DFT results

crystal; space group; system; method; remark; result
α-gallium nitride; -; Ta interstitial, μ_tot(q = +4) = 1 μB, μ_tot(q = +3) = 0 μB, q = +4 in a metastable atomic configuration; HISS; "the same atoms are lower as another defect; an unsure charge correction; from an extrapolated curve; such barriers missed their lab check, and real ones can be far lower"; classical capture barrier from the configuration-coordinate curves (electron capture at charge +4) 1.54 eV
In-Ga-Zn oxide (amorphous, 2:1:3 metal atomic ratio); -; "12 O atoms (those within 4 Å of the defect) at an O vacancy holding one H (charge +1; as H on metal; the missing O was bonded to 2 In and 2 Zn; nearest metals Zn at 1.8 Å, In at 2.0 Å, In at 2.5 Å, Zn at 2.7 Å and In at 3.5 Å)"; r²SCAN; "not checked against measurements; a learned potential made the glass; without the cell's charged background, about 0.2 eV higher per unit of positive charge"; mean initial-state O 1s binding-energy shift (relative to the same atoms without the defect) 0.18 eV
the reaction [CH3][N]1[SiH]2[N]([CH3])[C]12[CH3]* → [CH3][N]1[Si]2[N]([CH3])[C]12[CH3]* + H* on Ni(111); -; -; harmonic transition-state theory on RPBE//rev-vdW-DF2; it probably has a faster way to split; "log10 of the backward rate constant in s⁻¹ (300 °C, per site at unit coverages) 10.1; log10 of the reaction probability per collision from the gas (300 °C) 0.0"
amorphous In-Zn oxide (In:Zn = 2:1); -; "In atom (bonded to 5 O; 2.71 Å from the defect) at interstitial H (charge -1; as a hydroxyl; nearest metals Zn at 2.5 Å, Zn at 2.6 Å, In at 2.7 Å, In at 2.8 Å and In at 2.9 Å)"; HSE06 on r2SCAN geometries; "such values missed their lab check, which had only other elements; a learned potential made the glass; metals trap two of the electrons, and in HSE06 such forms are almost never as stable as charge +1; includes a lasting rearrangement of the glass"; quadrupole coupling C_Q of ¹¹⁵In 186 MHz
unpassivated AlN(10-10) surface; -; etch step CH2F2(g) → CH2 (on 1 N) + 2 F (each on 1 Al), with the surface's Al-N formed, and Al-N parted (CH2F2 breaking its C-F bond), periodic slab with a lateral area of 0.93 nm²; r2SCAN+rVV10; crowded by its periodic images; change in the cell's outward dipole (with the products adsorbed, from the surface before the step) -0.33 e Å
Si(111) with one H on each top Si atom; -; "etch step OH(g) → OH (on its neighbour Si and a further Si), with the surface's Si-Si parted (the first reaction of OH• near the Si-Si back bond of (*Si)2Si(OH)2; once the site has reacted with 1 H2O), lateral cell area of 1.15 nm²"; r2SCAN+rVV10; "not checked against measurements; its electronic state is in doubt"; reaction energy (from the separated reactants to the product) -1.81 eV
chlorine adatom on Si-terminated TaSi2(10-12) bearing 5.2 preadsorbed chlorine atoms per square nanometre; -; simulation cell of 1.53 nm² in the surface plane; rev-vdW-DF2; -; "net Bader charge on the adsorbate -0.73 e; work function change on adsorption 0.19 eV; highest harmonic wavenumber of the adsorbate 306 cm-1"
*MoOCl4 → *MoOCl3 + *Cl on Mo(321) predosed with chlorine to 7.2 atoms nm⁻²; -; simulation cell of 1.11 nm² in the surface plane; rev-vdW-DF2; "this method missed its lab check on clean surfaces' barriers; an adsorbed state may be short-lived; it may split as it lands; the saddle has no imaginary mode on a rigid slab; the layer rearranges into a higher form than its reference, and a lower one may exist"; activation barrier from the adsorbed reactant 0.20 eV
reaction CH3CH2I* → CH3CHI* + H* on Ru(0001) precovered with 1.3 DMBD per nm²; -; 1.59 nm² cell, dmbd: 2,3-dimethylbutadiene; harmonic transition-state theory on rev-vdW-DF2; "this method missed its lab check on clean surfaces' barriers; only an estimate, as no saddle converged; further bonds break past the saddle"; "log10 of the forward rate constant in s⁻¹ (200 °C) -0.2; log10 of the forward rate constant in s⁻¹ (300 °C) 2.1; log10 of the forward rate constant in s⁻¹ (400 °C) 3.8"
α-cristobalite SiO2(101) with 4.9 single silanols per nm²; -; band of the O-H stretch of hydrogen-bonded OH bonded to Hf and Si (one mode per cell) at the reacting site after the step O-HfI3* + H → O-HfI2* + HI (earlier: HfI4 binds at O-H and loses I as HI), 1.6 nm² cell; GGA-PBEsol; "such values missed their lab check in r2SCAN+rVV10; the product may have lower forms"; harmonic wavenumber 3261 cm-1
O out-diffusion at the Al/Ru-terminated RuAl(110) surface; -; 4 O adatoms per cell (5.3 per nm²), the least tightly bound one going from its lowest-energy absorbed state 2.15–4.3 Å deep to the lowest-energy one up to 2.15 Å deep, the rest staying on the surface; r2SCAN+rVV10 on rescaled rev-vdW-DF2 geometries; "not checked against measurements; the slab may have a lower magnetic state"; overall barrier (without zero-point energy) 1.24 eV
a-In-Ga-O (cation ratio In:Ga = 2:1); -; "In atom (bonded to 7 O; 3.61 Å from the defect) at interstitial H (charge -1; as H on metal; nearest metals Ga at 1.7 Å, In at 2.2 Å, In at 2.8 Å, Ga at 2.9 Å and Ga at 3.1 Å)"; r²SCAN; "not checked against measurements; a learned potential made the glass; the structure isn't a minimum in HSE06; usually not the lowest form at this charge; without the cell's charged background, about 0.2 eV higher per unit of positive charge; with the core hole its sign may differ"; "initial-state In 1s binding-energy shift (relative to its element's mean in the defect-free film) 0.31 eV; initial-state In 1s binding-energy shift (relative to the same atom without the defect) 0.03 eV"
beryllium-doped ZrO2, antipolar orthorhombic phase (Pbca), 3.12% of cation sites doped, 1.56% of oxygen sites vacant as compensation; -; film constrained in plane to the (001) net of the polar phase, biaxially strained by +2%, own lowest-energy orientation, alloy modeled by one Zr31BeO63 SQS; GGA-PBEsol; not checked against measurements; "shortest edge of the pseudocubic cell 4.932 Å; middle edge of the pseudocubic cell 5.170 Å; longest edge of the pseudocubic cell 5.358 Å"
Sr,W co-doped antipolar orthorhombic Pbca HfO2 with 3.12% Sr and 3.12% W on the cation sites; -; 0 GPa, Hf30SrWO64 quasirandom supercell, single configuration; r²SCAN; not checked against measurements; energy relative to the polar Pca21 phase -16.5 meV per formula unit
Ge vacancy near the interface between SiO2 and relaxed Si0.25Ge0.75(001); -; distance into Si0.25Ge0.75 from interface 2: 3.3 Å, first coordination shell of 3 Ge and 1 Si; TASK; "one site in one model; one charge is only metastable; the defect moves or rebonds away from this site; a nearby site is lower; a lower state of another sort isn't counted; its rebonding leaves an atom further out short of a bond; not converged with the cell's size; the same calculation in HSE06 missed its lab check"; transition level above valence band of Si0.25Ge0.75 (-2/-4) 0.86 eV
TiSi (titanium monosilicide); No. 62; Rh interstitial; optB86b-vdW on r2SCAN geometries; not checked against measurements; solution energy (against bulk Rh) 2.62 eV
In-Ga-Zn oxide (amorphous, 5:1:6 metal atomic ratio); -; "O atom (bonded to 3 In and 1 Zn; 3.41 Å from the defect) at interstitial H (charge -1; as H on metal; nearest metals In at 1.8 Å, In at 1.9 Å, In at 2.8 Å, Ga at 3.1 Å and In at 3.5 Å)"; r²SCAN; "such values missed their lab check; a learned potential made the glass; usually not the lowest form at this charge; includes a lasting rearrangement of the glass"; "quadrupole coupling C_Q of ¹⁷O -2.12 MHz; field-gradient asymmetry η 0.67"
BeO:Zn (33.3 cat%), layered hexagonal structure with the layers fixed flat; -; 0 GPa, Be32Zn16O48 quasirandom supercell, single configuration; r²SCAN; not checked against measurements; "lattice constant a 2.890 Å; lattice constant c 5.122 Å"
aqueous cleavage of the Ge-Ge bond of GeH2-Ge on an edge of a ten-atom cage cut from germanium and capped with H, as on a (100) face (a cluster model of germanium) by water; -; direct pathway with no adduct intermediate, in pure water, 3 extra water molecules treated explicitly; r2SCAN-D4/SMD//B3LYP-D4; "this method missed its lab check; in ωB97M-V/SMD it lies below a neighboring minimum, so is no barrier from that side"; Gibbs energy of the second transition state relative to the separated reactants (H transfer, 25 °C) 134.7 kJ/mol
hafnon (hafnium silicate); -; O-site N paired with Si-site P, ground-state configuration in each charge state; HSE; not checked against measurements; "transition level above valence band (0/-2) 6.21 eV; pressure coefficient of the transition level's height above the valence band (0/-2) 28 meV/GPa; pressure coefficient of the transition level's depth below the conduction band (0/-2) -3 meV/GPa"
a-In-Zn-O (cation ratio In:Zn = 1:3); -; "O atom (bonded to 3 Zn; to 4 Zn without the defect; 1.66 Å from the defect) at interstitial H (charge +1; as a hydroxyl; nearest metals Zn at 2.3 Å, Zn at 2.5 Å, In at 2.6 Å, In at 2.9 Å and Zn at 2.9 Å)"; r²SCAN; "such values missed their lab check; a learned potential made the glass; includes a lasting rearrangement of the glass"; "quadrupole coupling C_Q of ¹⁷O 3.72 MHz; field-gradient asymmetry η 0.09"
monoclinic ZrO2; P21/c; Nb on Zr's site next to interstitial O, charge -1; r²SCAN; such values missed their lab check; "initial-state O 1s binding-energy shift from the perfect crystal (one atom 1.0 Å from the defect's centre) -0.50 eV; initial-state O 1s binding-energy shift from the perfect crystal (one atom 1.9 Å from the defect's centre) -0.05 eV; initial-state O 1s binding-energy shift from the perfect crystal (one atom 2.0 Å from the defect's centre) -0.02 eV; initial-state O 1s binding-energy shift from the perfect crystal (one atom 2.1 Å from the defect's centre) -0.22 eV; initial-state O 1s binding-energy shift from the perfect crystal (one atom 2.4 Å from the defect's centre) 0.00 eV; initial-state O 1s binding-energy shift from the perfect crystal (one atom 2.5 Å from the defect's centre) 0.26 eV"
h-boron nitride; -; N-site C paired with N-site C, at the measured lattice, charge +1, spin 1/2, about C2v symmetry, nucleus: N with 3 B at 1.44 Å, 2.59 Å from the atom with the most spin; HSE; -; net p spin on the atom (in its PAW sphere) 0.071 electrons
β-Si3N4(0001) with NH2 at 6.0 × 10¹⁴ cm⁻² and NH at 6.0 × 10¹⁴ cm⁻²; -; "reaction N-Ti(NMe2)3* + NH3 + NH3 → N-Ti(NH2)(NMe2)2* + HNMe2 + NH3 (co-reactant's ligand exchange; following N-H* + Ti(NMe2)4 → N-Ti(NMe2)3* + HNMe2; the grafted Ti is bonded to one NH of the surface), periodic cell with a 1.50 nm² cross section"; HSE06-D3(BJ)//r2SCAN+rVV10 with a ωB97M-V cluster correction; r2SCAN+rVV10 missed its lab check on barriers; "activation barrier (from the adsorbed state) 1.01 eV; transition-state energy (relative to the separated reactants) 0.38 eV; reverse barrier (from the adsorbed products) 0.66 eV; overall barrier (largest rise from any state to a later one, desorption included) 1.01 eV"
adsorbed zinc cluster of 3 atoms on single-layer WS2; -; not reacted with the substrate; r2SCAN+rVV10; "this method missed its lab check; the heaped form may be barely stable, or a saddle"; energy of the heaped or upright form less the flat-lying form 0.76 eV
ordered Hf0.5Zr0.5O2; No. 7; Hf-site W paired with the H interstitial, polar o-phase, (001) planes stacked Hf/Zr/Hf/Zr, q = -2, spin state S = 1/2, local symmetry ~C1; PBEsol on HSE06 geometries; -; "net spin on all the H atoms 0.03 electrons; net spin on all the Hf atoms 0.01 electrons; net spin on all the O atoms 0.21 electrons; net spin on all the W atoms 0.69 electrons; net spin on all the Zr atoms 0.05 electrons"
single Bi adatom at a type-A step edge (square microfacet) of Au(111); -; -; transition-state theory on RPBE with r2SCAN+rVV10's prefactor; the same calculation in r2SCAN+rVV10 missed its lab check on barriers; "rate per path of descending the step by a hop (25 °C) 130000 s⁻¹; rate per path of descending the step by a hop (100 °C) 3.4e+06 s⁻¹; rate per path of descending the step by a hop (250 °C) 1.4e+08 s⁻¹; rate per path of descending the step by a hop (400 °C) 1.1e+09 s⁻¹"
diamond (carbon); -; substitutional Rh impurity, charge 0, spin 1/2, about C3v symmetry, nucleus: C with 4 C at 1.52 to 1.55 Å, 2.26 Å from the atom with the most spin, mean of 3 alike; DD-PBE0 on HSE06 geometries; -; "isotropic ¹³C hyperfine coupling a 38.0 MHz; axial ¹³C hyperfine coupling b (A∥ = a + 2b) 3.07 MHz; net spin on the atom (in its Voronoi cell) 0.028 electrons"
4H-silicon carbide; -; Si-site Ag, 4H polytype, charge -2, spin 1/2, on the hexagonal site of Si, about C1 symmetry, nucleus: C with 3 Si at 1.81 to 1.84 Å and 1 Ag at 2.15 Å, with the most spin; PBEsol on HSE06 geometries; -; "isotropic ¹³C hyperfine coupling a 24.0 MHz; axial ¹³C hyperfine coupling b (A∥ = a + 2b) 24.9 MHz; net spin on the atom (in its Voronoi cell) 0.259 electrons"
periclase (magnesium oxide); -; O-site N paired with Mg-site Na, charge 0, spin 1, about C2v symmetry, nucleus: N with 5 Mg at 2.19 to 2.22 Å and 1 Na at 2.24 Å, part of the defect and with the most spin; HSE; -; "isotropic ¹⁴N hyperfine coupling a 9.47 MHz; axial ¹⁴N hyperfine coupling b (A∥ = a + 2b) -19.5 MHz; quadrupole coupling eQVzz/h of ¹⁴N -7.33 MHz; field-gradient asymmetry η 0.02; net spin on the atom (in its Voronoi cell) 1.583 electrons; net s spin on the atom (in its PAW sphere) 0.028 electrons"
monoclinic hafnium oxide; No. 14; Hf-site Pd, charge -3, spin 1/2, about C1 symmetry, nucleus: O with 4 Hf at 2.08 to 2.32 Å, 4.56 Å from the atom with the most spin; DD-PBE0 on HSE06 geometries; -; "isotropic ¹⁷O hyperfine coupling a -3.64 MHz; axial ¹⁷O hyperfine coupling b (A∥ = a + 2b) -0.85 MHz; quadrupole coupling eQVzz/h of ¹⁷O -0.74 MHz; net spin on the atom (in its Voronoi cell) 0.005 electrons"
In-Ga-Zn oxide (amorphous, 1:4:1 metal atomic ratio); -; "O atom (bonded to 1 In, 1 Ga and 2 Zn; 3.74 Å from the defect) at interstitial H (charge +1; as a hydroxyl; nearest metals Ga at 2.3 Å, Ga at 2.6 Å, In at 2.7 Å, Zn at 3.0 Å and Ga at 3.2 Å)"; r²SCAN; "not checked against measurements; a learned potential made the glass; without the cell's charged background, about 0.2 eV higher per unit of positive charge; with the core hole its sign may differ"; "initial-state O 1s binding-energy shift (relative to its element's mean in the defect-free film) 0.13 eV; initial-state O 1s binding-energy shift (relative to the same atom without the defect) 0.01 eV"